* orthorhombic Ba₂NiSi₂O₇ (No. 18): r²SCAN magnetization M 0.17 Bohr magnetons per atom
* monoclinic Ge₂Ga₂Te₅ (No. 8): PBE formation energy -0.10 eV atom⁻¹
* TaInPCl, ultrathin sheet, -1.5% biaxial strain in its plane: LDA (remark: doubtful) workfunction 4.32 eV
* HfWTi2Si4 (Pm): PET-MAD-S 1.6 (machine-learned potential) volume 15.0 Å^3/atom